First-principles data

* clean (100)-oriented TiN surface, reaction [C2H3O2]* + WF6 → F* + [C2H3O2]WF5* at a full inhibitor layer of acetic acid (bound by AcOH → C2H3O2* + ½ H2; 5.6 per nm²), less one molecule per cell,, cell footprint 1.78 nm², gas pressure set to 10 Pa: transition-state theory on rev-vdW-DF2//r²SCAN+rVV10 (remark: not checked against measurements; from a constrained structure, not a true saddle; other bonds change too; the product can fall back, so it assumes a further step that takes 1 s; with estimated vibrations) log10 of the net rate per site in s⁻¹ at 250 °C, ignoring competing reactions -13.2, log10 of the net rate per site in s⁻¹ at 400 °C, ignoring competing reactions -10.6, log10 of the net rate per site in s⁻¹ at 550 °C, ignoring competing reactions -11.0
* β-Si3N4(0001) with surface group densities of 6.0 nm⁻² (OH) and 6.0 nm⁻² (NH), reaction Ru(chd)(CO)3 → Ru(chd)(CO)2* + CO (Ru(chd)(CO)3 = tricarbonyl(1,3-cyclohexadiene)ruthenium), cell footprint 1.50 nm², gas pressure set to 10 Pa: transition-state theory on optB88-vdW//r²SCAN+rVV10 (remark: r2SCAN+rVV10 missed its lab check on sticking probabilities; the slab has a lower form) log10 of the net rate per site in s⁻¹ at 150 °C, ignoring competing reactions -9.8, log10 of the net rate per site in s⁻¹ at 250 °C, ignoring competing reactions -8.1, log10 of the net rate per site in s⁻¹ at 350 °C, ignoring competing reactions -6.9, log10 of the net rate per site in s⁻¹ at 450 °C, ignoring competing reactions -6.0
* amorphous SiO2 with 4.1 OH per 100 Å² of surface, reaction O-H* + HfCl4 → O-HfCl3* + HCl at a full inhibitor layer of butylphosphonic acid (bound by BuPO3H2 + OH* → PC4H10O3* + H2O; 3.4 per nm²), less one molecule per cell,, cell footprint 1.45 nm², gas pressure set to 10 Pa: transition-state theory on ωB97M-V//r²SCAN+rVV10 (remark: not checked against measurements; one patch of a glass that a learned potential made; the slab has a lower form; with estimated vibrations) log10 of the net rate per site in s⁻¹ at 150 °C, ignoring competing reactions -3.9, log10 of the net rate per site in s⁻¹ at 250 °C, ignoring competing reactions -0.6, log10 of the net rate per site in s⁻¹ at 350 °C, ignoring competing reactions 1.6
* bare ruthenium(0001), reaction [C2H2N3]H* + Ru(EtCp)2 → [C2H2N3]Ru(EtCp)* + EtCpH (Ru(EtCp)2 = bis(ethylcyclopentadienyl)ruthenium) at a full inhibitor layer of 1,2,4-triazole (bound by triazole → C2H3N3*; 3.8 per nm²), less one molecule per cell,, cell footprint 1.57 nm², gas pressure set to 10 Pa: transition-state theory on optB88-vdW//r²SCAN+rVV10 (remark: not checked against measurements; an unconfirmed saddle; the separated products may be too high; with estimated vibrations) log10 of the net rate per site in s⁻¹ at 150 °C, ignoring competing reactions -14.6, log10 of the net rate per site in s⁻¹ at 250 °C, ignoring competing reactions -12.1, log10 of the net rate per site in s⁻¹ at 350 °C, ignoring competing reactions -10.4
* amorphous Al2O3 with 7.2 OH per 100 Å² of surface, reaction O-[C3H9Si]* + AlMe2(OiPr) → O-AlMe(OiPr)* + [C3H9Si]Me (AlMe2(OiPr) = isopropoxodimethylaluminium) at a full inhibitor layer of (dimethylamino)trimethylsilane (bound by SiMe3(NMe2) + H* → SiC3H9* + C2H7N; 2.7 per nm²), cell footprint 1.11 nm², gas pressure set to 10 Pa: transition-state theory on optB88-vdW//r²SCAN+rVV10 (remark: not checked against measurements; one patch of a glass that a learned potential made; the slab has a lower form; with estimated vibrations) log10 of the net rate per site in s⁻¹ at 150 °C, ignoring competing reactions -8.7, log10 of the net rate per site in s⁻¹ at 250 °C, ignoring competing reactions -8.2, log10 of the net rate per site in s⁻¹ at 350 °C, ignoring competing reactions -7.8
* bare tungsten(110), reaction Mo(CO)6 → Mo(CO)6* (between the inhibitors) at a full inhibitor layer of (dimethylamino)trimethylsilane (bound by SiMe3(NMe2) → SiC5H14N* + ½ H2; 2.0 per nm²), cell footprint 1.48 nm², gas pressure set to 10 Pa: transition-state theory on r²SCAN+rVV10 (remark: not checked against measurements; from a constrained structure, not a true saddle; the inhibitors move aside, over an unknown barrier; the top may be a constrained point on the way into the layer; with estimated vibrations) log10 of the net rate per site in s⁻¹ at 150 °C, ignoring competing reactions 4.0, log10 of the net rate per site in s⁻¹ at 250 °C, ignoring competing reactions 3.2, log10 of the net rate per site in s⁻¹ at 350 °C, ignoring competing reactions 2.4
* amorphous HfO2 with 6.7 OH per 100 Å² of surface, reaction O-H* + HfCp2Cl2 → O-Hf(C5H5)2Cl* + HCl (HfCp2Cl2 = dichlorobis(cyclopentadienyl)hafnium) at a full inhibitor layer of (dimethylamino)trimethylsilane (bound by SiMe3(NMe2) + H* → SiC3H9* + C2H7N; 2.5 per nm²), less one molecule per cell,, cell footprint 1.19 nm², gas pressure set to 10 Pa: transition-state theory on r²SCAN+rVV10 (remark: not checked against measurements; from a constrained structure, not a true saddle; one patch of a glass that a learned potential made; with estimated vibrations) log10 of the net rate per site in s⁻¹ at 150 °C, ignoring competing reactions -5.3, log10 of the net rate per site in s⁻¹ at 250 °C, ignoring competing reactions -4.4, log10 of the net rate per site in s⁻¹ at 350 °C, ignoring competing reactions -3.7